DFT results

cadmium mercury selenide Cd₂Hg₅Se₇ in R3m, rhombohedral
functional: Stillinger-Weber (force field)
remark: without LO-TO splitting
top zone-centre optical mode: 248 cm⁻¹

InBPSb in Pmm2, orthorhombic
functional: SCAN
DOS near EF (about ±0.2 eV): 0.424 states/eV per atom
avg. Fermi velocity vF: 7.057 10⁵ m/s

SnHfS3 in Pnma, -1% uniaxial strain along [010]
functional: GGA-PBEsol
strain-induced change in total energy: 0.785 meV/atom
tension-positive uniaxial stress: -1.024 GPa

CdAl intermetallic in Fd3̄m, cubic
functional: GGA-PBEsol
avg. Fermi velocity vF: 12.69 10⁵ m/s
c11: 55.30 GPa
c12: 66.32 GPa
c44: 16.53 GPa

TaNb2N3 in P-6m2, +2.25% biaxial strain in the (0001) plane, other dimensions held
functional: LAK
DOS near EF (about ±0.2 eV): 0.045 states/eV per atom

CoPdNi2 in C2/m
functional: GGA-PBE
atomic volume: 12.1 A^3/atom

ordered Ge₀.₅Si₀.₅O₂ in P2₁/c, monoclinic, -1% [001] uniaxial strain
functional: GGA-PBEsol
hole effective mass (harmonic mean over directions): 1.284 mₑ
strain-induced change in total energy: 0.790 meV/atom
tension-positive uniaxial stress: -2.894 GPa

gamma-dicalcium silicate in Pnma, orthorhombic
functional: r²SCAN
E_form: -3.35 eV/atom
lab value: formation enthalpy -554 kcal/mol, or -3.432 eV/atom (γ, 298 K)

strontium scandium niobium oxide Sr₂ScNbO₆ in P4/mmm, tetragonal
functional: r²SCAN
theoretical band gap: 1.11 eV

TiPd₂Ir intermetallic in Fm3̄m, cubic
functional: GGA-PBE
remark: doubtful: it includes the strain energy of another functional's geometry
E_form: -0.21 eV/atom

GeBiSb₃Te₇ in P3m1, trigonal
functional: TPSS
remark: doubtful: it includes the strain energy of another functional's geometry
E_form: -0.15 eV/atom

tetragonal copper(I) iodide, +1% [110] uniaxial strain
functional: r2SCAN+rVV10
strain-induced change in total energy: -0.020 meV/atom
tension-positive uniaxial stress: -0.042 GPa

YInSc5N7 in Cm, -1% biaxial strain in the (001) plane
functional: PET-OMAD-S (machine-learned potential)
atomic volume: 11.6 A^3/atom

lead tin sulfide PbSnS₂ in R3̄m, rhombohedral
functional: GGA-PBEsol
atomic volume: 24.7 A^3/atom

lanthanum scandium aluminum oxide LaScAl₂O₆ in R32, rhombohedral
functional: SevenNet-l3i5+D3(BJ) (machine-learned potential)
min. optical phonon freq. at Γ (imag. as negative): -194.2 cm⁻¹

Mn₇Co intermetallic in Cmmm, orthorhombic
functional: GGA-PBEsol
DOS near EF (about ±0.2 eV): 1.583 states/eV per atom
spin polarization P close to the Fermi level: 72.30 %
maximum spin magnetic moment on a single atom: 2.107 μB